Computed values

Hf2TaS2Se4 in P3m1 | DFT-LDA | density of states within about 0.2 eV of the Fermi energy 0.330 states/eV per atom
BaCo6As2 in P4/mmm | DFT (PBEsol) | density of states within about 0.2 eV of the Fermi energy 1.085 states/eV per atom | degree of spin polarisation around E_F -26.38 % | largest atomic spin magnetic moment 1.718 Bohr magnetons
NaC12, two-dimensional (2D) nanosheet | r2SCAN+rVV10 | density of states within about 0.2 eV of the Fermi energy 0.186 states/eV per atom
Rh5Cu2 in Immm | HSE06 hybrid DFT | density of states within about 0.2 eV of the Fermi energy 0.794 states/eV per atom
Mg2Ir3Ga in R-3m, at the lattice parameters of Mg2Co3Ga | AM05 | density of states within about 0.2 eV of the Fermi energy 1.048 states/eV per atom
Y4FeRuCo2 in Pm, (010) plane strained biaxially by +1.5% | r2SCAN meta-GGA | density of states within about 0.2 eV of the Fermi energy 0.812 states/eV per atom | degree of spin polarisation around E_F -41.49 % | largest atomic spin magnetic moment 2.217 Bohr magnetons
ScPdNiGa in P63mc | DFT (PBEsol) | density of states within about 0.2 eV of the Fermi energy 0.674 states/eV per atom
MgAu2CoC in P4/mmm, at the lattice parameters of MgRh2CoC | DFT (PBEsol) | density of states within about 0.2 eV of the Fermi energy 0.565 states/eV per atom | degree of spin polarisation around E_F -40.25 % | isotropic shear modulus μ (Hill approximation) 68.51 GPa | Young's modulus (Voigt–Reuss–Hill average) 190.6 GPa | elastic stiffness constant C11 583.0 GPa | elastic stiffness constant C12 230.4 GPa